Computed values

Q: What does HISS give for W_Ga with added H near the a-SiO2/a-InGaZnO4 interface (2.7 Å into the a-InGaZnO4 from interface 1) (remark: one site in one model; one charge is only metastable; the glass itself may hold the carrier; the passivant doesn't stay bonded at the defect; includes a wider rearrangement of the stack; an unsure charge correction; not checked against measurements)?
A: The transition level above valence band of amorphous InGaZnO4 (+4/+2) is 3.82 eV.